First-principles data

Hf1 O12 Rb2 W3 in R-3m by DD-RSH-CAM with spin-orbit coupling → calculated bandgap 4.9 eV
Ba5 N6 Si2 in P212121 by r2SCAN meta-GGA → volumetric mass density 5.60 g/cm³, energy above the convex hull of competing phases 1 meV atom⁻¹, cohesive energy per atom 4.80 eV per atom
HfPd5 in Cmmm by r²SCAN+rVV10 → magnetic moment 0.0 μB per atom
CsMg4P3 in R-3m by HSE06 hybrid DFT → calculated bandgap 1.8 eV
Ca1 F4 Mg1 in P21/c by r2SCAN meta-GGA → magnetic moment 0.0 μB per atom
In1 S1 Zr3 in Cmcm by r2SCAN meta-GGA → volumetric mass density 6.61 g/cm³, energy above the convex hull of competing phases 8 meV atom⁻¹, cohesive energy per atom 5.44 eV per atom, N(EF) 0.58 per eV per atom
Li2 O1 Sb2 Ti2 in I4/mmm by r²SCAN+rVV10 → shear modulus of elasticity 35 GPa, elastic modulus (E) 88 GPa
Ni3 Ta2 in I4/mmm, (112) surface plane by r2SCAN meta-GGA → surface energy per unit area 2.5 J m-2
Mg4 O5 V1 in I4/m by HSE06 hybrid DFT → calculated bandgap 3.3 eV
In1 Os35 Si36 Tb18 in C2 by r2SCAN meta-GGA → atomic volume 17 Å^3/atom
Ni2 Sb2 Tb1 in P4/nmm by r2SCAN meta-GGA → E_f -0.6 eV per atom
trechmannite (AgAsS2) by r²SCAN+rVV10, for its lowest face → specific surface energy 0.33 J m-2, ionisation potential (IP) of the facet 5.28 eV
KAg3Te2 in C2/m, (001) surface by r²SCAN+rVV10 → ionization potential 3.0 eV
ordered Cd0.2Zn0.8O in Cc, neutral Va_O, O-rich chemical potentials by r2SCAN meta-GGA → E_f 3.5 eV
Co3 Fe4 O24 P6 in P-1 by r²SCAN+U → compression modulus 124 GPa
ordered NiGe0.5Si0.5 in P21/m, neutral Va_Ni by r2SCAN meta-GGA → change in total cell magnetization due to one vacancy 0.00 μ_B
F6 Ti1 Zn1 in R-3 by r²SCAN0 → calculated smallest direct band-gap energy Eg,dir 7.86 eV, volumetric mass density 3.61 g/cm³, energy above the convex hull of competing phases -57 meV atom⁻¹
Cu2 S2 Se1 Sn1 in Cc by HSE06 hybrid DFT → calculated bandgap 0.7 eV
Ag1 Fe1 O7 V2 in P-1 by r²SCAN+U → compression modulus 90 GPa
Mn16MoSi15O48 in P1 by r²SCAN+U → compression modulus 95 GPa
As1 N9 in P21/c, (101) surface plane by r²SCAN+rVV10 → surface energy per unit area 0.2 J m-2
Fe1 Lu1 O4 Zn1 in P21/m by HSE06 hybrid DFT → E_f -2.4 eV per atom
Ag2TaNbO6 in P4/mmm, (110) surface by r2SCAN meta-GGA → ionization potential 6.5 eV
Nb1 Ni1 Te5 in Cmcm, (010) surface plane, NSP calculation by r²SCAN+rVV10 → surface energy per unit area 0.2 J m-2